adsorbed Si2Cl6 on alpha-quartz SiO2(0001), 9.7 geminal SiOH/nm² (adsorbed without dissociation, 0.70/nm²) was studied in HSE06-D3//r²SCAN+rVV10 (remark: the same calculation in r2SCAN+rVV10 missed its lab check), where its adsorption energy (negative if bound) equals -0.58 eV.
the gas-phase reaction HfCpCl3 + cyclo[NHSiH2NHSiH2] → Hf(cyclo[NSiH2NHSiH2])CpCl2 + HCl (second reactant: a molecular model of a silazane ring of two Si; surface modeled: silicon nitride) was studied in transition-state theory with Eckart tunneling on r²SCAN-D4//ωB97X-D3(BJ) (remark: not checked against measurements; a structure keeps a stray imaginary mode; a lower saddle may exist), where its log10 of the rate constant in cm³ molecule⁻¹ s⁻¹ (100 °C, high-pressure limit) equals -22.0, its log10 of the rate constant in cm³ molecule⁻¹ s⁻¹ (200 °C, high-pressure limit) equals -20.7, its log10 of the rate constant in cm³ molecule⁻¹ s⁻¹ (300 °C, high-pressure limit) equals -19.8 and its log10 of the rate constant in cm³ molecule⁻¹ s⁻¹ (400 °C, high-pressure limit) equals -19.2.
Within r2SCAN meta-GGA, an O atom (bonded to 2 In and 1 Zn; 3.47 Å from the defect) at an O vacancy holding one H (charge -1; as H on metal; the missing O was bonded to 1 In, 1 Ga and 2 Zn; nearest metals In at 1.8 Å, Zn at 2.0 Å, Zn at 2.3 Å, Ga at 2.7 Å and Ga at 3.5 Å) in amorphous In-Ga-Zn oxide (In:Ga:Zn = 2:1:1) (remark: not checked against measurements; a learned potential made the glass; it may ionize in a larger cell; metals trap two of the electrons, and in HSE06 such forms are almost never as stable as charge +1; without the cell's charged background, about 0.2 eV higher per unit of positive charge; with the core hole its sign may differ) is found to have an initial-state O 1s binding-energy shift (relative to its element's mean in the defect-free film) of -0.63 eV and an initial-state O 1s binding-energy shift (relative to the same atom without the defect) of -0.15 eV.
Within r²SCAN ΔSCF on r²SCAN+rVV10 geometries, a C atom (in C2H6HfN; bonded to 3 H and N; one of 2 alike) of the adsorbed product of the step O-H* + (O)2Hf(NMe2)2* → (O)3Hf(NMe2)* + HNMe2 (earlier: Hf(NMe2)4 binds at O-H and loses NMe2 as HNMe2, then the grafted group loses NMe2 as HNMe2 to another O-H) on hydroxylated monoclinic HfO2(-111) surface (2.3 terminal OH/nm², 2.3 bridging OH/nm²) (at a coverage of 0.76/nm²) (remark: not checked against measurements; the product may have lower forms) is found to have a core-level C 1s binding-energy shift (relative to C bonded to 3 H and N in gaseous Hf(NMe2)4) of -0.53 eV, an initial-state part of the C 1s shift (relative to C bonded to 3 H and N in gaseous Hf(NMe2)4) of 0.09 eV and a final-state (screening) part of the C 1s shift (relative to C bonded to 3 H and N in gaseous Hf(NMe2)4) of -0.62 eV.
Within rev-vdW-DF2, CH3CH(a) → CH2CH(a) + H(a) on the Ru(10-15) facet is found to have a C-H distance in the transition state (breaking bond) of 1.56 Å, a magnitude of the transition state's imaginary frequency (rigid slab) of 863 cm-1, a net Bader charge on the adsorbate in the transition state of -0.36 e and a zero-point correction to the forward barrier of -0.11 eV.
An In atom (bonded to 3 C, and to O of the surface) of intact adsorbed InEt3 on clean surface of InGaZnO4 in the amorphous phase (at a coverage of 0.86/nm²) was studied in PBEsol ΔSCF on r²SCAN+rVV10 geometries (remark: its lab check passed, but had no case like this; one small patch, and a learned potential made the glass; its calibration, in a metal, may not carry over; at best metastable, as a reacted form is lower), where its core-level In 3d5/2 binding energy (from the vacuum level of the adsorbate-free surface, calibrated to one measured line) equals 449.48 eV.
An O atom (bonded to 2 In and 2 Zn; 3.92 Å from the defect) at interstitial H (charge +1; as a hydroxyl; nearest metals Ga at 2.4 Å, In at 2.4 Å, In at 2.7 Å, Zn at 2.8 Å and Zn at 3.0 Å) in amorphous In-Ga-Zn oxide (In:Ga:Zn = 2:1:2) was studied in r2SCAN meta-GGA (remark: not checked against measurements; a learned potential made the glass; without the cell's charged background, about 0.2 eV higher per unit of positive charge; with the core hole its sign may differ), where its initial-state O 1s binding-energy shift (relative to its element's mean in the defect-free film) equals 0.51 eV and its initial-state O 1s binding-energy shift (relative to the same atom without the defect) equals 0.16 eV.
Within optB88-vdW//rev-vdW-DF2, CCCHO on Mo(110) (remark: the same calculation in rev-vdW-DF2 missed its lab check) is found to have a formation energy (against CH4(g), H2O(g) and H2(g)) of 2.26 eV.
t-phase Hf0.75Zr0.25O2 (P42/nmc) with 3.12% Ba (cation-site basis) and 1.56% compensating O vacancies (O-site basis) (unstressed, disorder represented by a single Hf23Zr8BaO63 quasirandom cell) was studied in r²SCAN+rVV10 (remark: the tetragonal cell is distorted, and is tetragonal only on average), where its mean Born effective charge of Ba equals 2.79 e, its mean Born effective charge of Hf equals 5.25 e, its mean Born effective charge of Zr equals 5.39 e and its mean Born effective charge of O equals -2.65 e.
A Si_i center in AlN was studied in HSE06 hybrid DFT (remark: a lower state may be missing; this method missed its lab check), where its lowest stable charge equals -2 e.
the reaction IrO* → Ir* + O* on Ir(211) was studied in RPBE//rev-vdW-DF2 (remark: the barrier may be too low, as DFT didn't follow the whole path), where its activation barrier from the adsorbed reactant equals 1.34 eV.
Within transition-state theory on HSE06-D3(BJ)//r²SCAN+rVV10, the reaction C4H12NOSi* + H2O → C4H13NOSi + OH* at a full inhibitor layer of bis(dimethylamino)dimethylsilane (bound by SiMe2(NMe2)2 + H* → SiC4H12N* + C2H7N; 1.8 per nm²) on OH-terminated amorphous Al2O3 (7.2 OH nm⁻²) (1.11 nm² slab cell, gas phase at 10 Pa) (remark: r2SCAN+rVV10 missed its lab check on layers' densities and losses; one patch of a glass that a learned potential made; the slab has a lower form) is found to have a log10 of the net rate per site in s⁻¹, ignoring competing reactions (150 °C) of -5.5, a log10 of the net rate per site in s⁻¹, ignoring competing reactions (250 °C) of -4.1, a log10 of the net rate per site in s⁻¹, ignoring competing reactions (350 °C) of -3.3 and a log10 of the net rate per site in s⁻¹, ignoring competing reactions (450 °C) of -2.8.
Within r²SCAN+rVV10, bis(ethylcyclopentadienyl)ruthenium adsorbed on a full inhibitor layer of trimethoxy(propyl)silane (bound by Si(nPr)(OMe)3 → SiC5H13O2* + CH3O*; 1.7 per nm²), less one molecule per cell, on clean TiN(100) (simulation cell cross-section 1.78 nm²) (remark: its electronic state is in doubt) is found to have a shortest distance from the molecule's C to the surface's Ti of 2.85 Å, a height of the precursor's Ru above the undisturbed layer's top heavy atom of 0.3 Å and a net Bader charge of the adsorbed molecule of -0.05 e.
gaseous GaMe2(NMe3)⁻ (anion of: dimethyl(trimethylamine)gallium) was studied in ωB97M-V//ωB97X-D3(BJ), where its ground-state spin multiplicity equals 1.
Within ωB97M-V//r²SCAN+rVV10, SiMe3(OH) adsorbed on bare Si(100), with buckled dimers (p(2×2)) (coverage 0.85 per nm², reacted: split into SiC3H9 (on Si) and OH (on Si), 1 Si-O bond opened) (remark: the same calculation in r2SCAN+rVV10 missed its lab check; other products may be lower) is found to have a reactive adsorption energy from the gas (negative if exothermic) of -2.36 eV.
the gas-phase dissociative electron attachment e⁻ + AlMe2(OtBu) → AlMe(OtBu)⁻ + CH3 was studied in PBE0-D3(BJ)//ωB97X-D3(BJ) (remark: not checked against measurements), where its thermochemical threshold energy at 0 K equals 2.41 eV.
Within HSE06 on r²SCAN geometries, an In atom (bonded to 6 O; to 5 O without the defect; 2.71 Å from the defect) at interstitial H (charge +1; as a hydroxyl; nearest metals In at 2.5 Å, In at 2.7 Å, In at 2.7 Å, In at 2.9 Å and In at 3.2 Å) in a-In-Ga-O (cation ratio In:Ga = 3:1) (remark: such values missed their lab check, which had only other elements; a learned potential made the glass) is found to have a quadrupole coupling C_Q of ¹¹⁵In of 142 MHz.
Within r2SCAN meta-GGA, cation-codoped polar orthorhombic ZrO2 containing Lu (3.12% of cation sites) and Nb (3.12% of cation sites) (unstressed, a single quasi-random Zr30LuNbO64 supercell, uniform P reversal in which polar and spacer layers trade places) (remark: not checked against measurements) is found to have an energy of the reversed state relative to the start, with the dopants left in place of 0.1 meV per formula unit and a spontaneous polarization (half the charge switched along c) of 51.5 μC/cm².